Calculated properties

PdHgCs₂Cl₆ in I4/mmm, hole transport | HSE06 + spin-orbit coupling | thermoelectric power at 300 K and a carrier density of 1e+18 cm⁻³: 606 μV K⁻¹ | thermoelectric power at 300 K and a carrier density of 1e+19 cm⁻³: 408 μV K⁻¹ | thermoelectric power at 300 K and a carrier density of 1e+20 cm⁻³: 212 μV K⁻¹ | thermoelectric power at 300 K and a carrier density of 1e+21 cm⁻³: 49 μV K⁻¹
ZrK₂O₃ in Pnma, at 300 kelvin | DFT (r2SCAN) | phonon frequency below which 50% of the heat is carried: 103 1/cm | phonon frequency below which 90% of the heat is carried: 476 1/cm
Al₂Rb₂Si₃O₁₀ in Fdd2 | DFT (r2SCAN) | maximum energy harvesting figure of merit: 1.7 GPa
In₂ZnSeS₃ in P1, electrons in the conduction band | HSE06 + spin-orbit coupling | thermoelectric power at 600 K and a carrier density of 1e+18 cm⁻³: -383 μV K⁻¹ | thermoelectric power at 600 K and a carrier density of 1e+19 cm⁻³: -195 μV K⁻¹ | thermoelectric power at 600 K and a carrier density of 1e+20 cm⁻³: -64 μV K⁻¹
Hf₇CeO₁₆ in P1, hole transport | HSE06 + spin-orbit coupling | maximum power factor divided by relaxation time at 300 K: 8.7 ×10¹⁰ W/(m K² s) | maximum power factor divided by relaxation time at 600 K: 16 ×10¹⁰ W/(m K² s) | maximum power factor divided by relaxation time at 900 K: 17 ×10¹⁰ W/(m K² s)
Ga₂SrS₄ in Fddd, at 300 kelvin | DFT (r2SCAN) | phonon thermal conductivity: 3.1 W/(m K) | isotope-pure lattice thermal conductivity (LTC): 3.1 W/(m K) | lattice thermal conductivity κL for 100 nm grains: 1.8 W/(m K) | thermal diffusivity α (lattice only): 2.0 mm²/s | constant-volume heat capacity: 1.58 MJ/(m³ K) | heat-capacity-weighted mean anharmonic linewidth relative to frequency (%): 1.9
majindeite (Mo₃Mg₂O₈) | r2SCAN+U | max. polar LO freq.: 855 1/cm
SmCuO2 in R-3m | DFT (r2SCAN) | frequency of the highest phonon mode: 727 1/cm | ωLO,max at Γ: 714 1/cm | arithmetic mean of the phonon frequencies: 285 1/cm | Debye temperature from the mean lattice vibrational frequency: 547 K | max. phononic bandgap width: 142 1/cm | zero-point energy: 53.0 meV/atom